Computed values

titanium (Ti) in C2/m, Sc at a substitutional site (site 1 of 2), substituted fraction x = 1/36 | r²SCAN | N(E) within ~0.4 eV of E_F: 1.272 states/eV per atom
Zr3Pd2Al in P4/mmm, Ta substituting for Zr (next to 4 Al, 4 Pd and 4 Zr), substituted fraction x = 1/12 | GGA-PBEsol | N(E) within ~0.4 eV of E_F: 0.854 states/eV per atom
ScPtPd2 in P4/mmm, neutral Sc monovacancy, cell size N_atoms = 32 | BEEF-vdW | N(E) within ~0.4 eV of E_F: 0.815 states/eV per atom
Nb5Se4 in I4/m, Y substituting for Nb (7-fold site), substituted fraction x = 1/15 | HSE | N(E) within ~0.4 eV of E_F: 0.391 states/eV per atom
orthorhombic ruthenium diboride, Ga substituting for Ru, substituted fraction x = 1/8 | LDA | N(E) within ~0.4 eV of E_F: 0.281 states/eV per atom
dinickel germanide (Ni2Ge) in P63/mmc, As substituting for Ni (11-fold site), substituted fraction x = 1/24 | GGA-PBEsol | N(E) within ~0.4 eV of E_F: 0.534 states/eV per atom
ZrTiFe2 in P4/mmm | vdW-DF3-opt2 (remark: doubtful) | N(E) within ~0.4 eV of E_F: 0.637 states/eV per atom
1T-niobium disulfide, Se substituting for S, substituted fraction x = 1/18 | HSE06+D3(BJ) (remark: doubtful: the cells may differ in a second way, such as a distortion that only some of them made, so their differences needn't come from the stated change) | N(E) within ~0.4 eV of E_F: 0.299 states/eV per atom
V2CuGa in P21/m | r2SCAN+D3(BJ) | N(E) within ~0.4 eV of E_F: 0.606 states/eV per atom
ScAl2B6 in P6/mmm, neutral Al-on-B antisite, 54-atom cell | r2SCAN+D3(BJ) | N(E) within ~0.4 eV of E_F: 0.154 states/eV per atom
Al2AsSb in R-3m | GGA-PBEsol | N(E) within ~0.4 eV of E_F: 0.348 states/eV per atom
FeNb2S6, P substituting for S (site 1 of 3) in a sheet, 1 in 18 | r²SCAN (remark: doubtful: the cell's symmetry or starting geometry may have kept it from a lower structure) | N(E) within ~0.4 eV of E_F: 0.243 states/eV per atom | spin polarization near the Fermi level: -33.44 % | total magnetization of the cell: 6.896 Bohr magnetons | maximum spin magnetic moment on a single atom: 2.649 Bohr magnetons